{"compound": "ligand exchange [Zn(H2O)6]²⁺ + C3H5NO2S²⁻ ⇄ [Zn(C3H5NO2S)(H2O)2]⁰ + 4 H2O in aqueous medium", "system": "ligand, in any protonation state: L-cysteinate", "method": "PBE0-D3(BJ)/SMD//B3LYP-D4 with 12 explicit outer waters", "remark": "the same calculation in ωB97M-V/SMD missed its lab check; the method's mean absolute error on like measurements is 2.2 log units", "log10 of the complex formation constant at 25 °C": 16.3}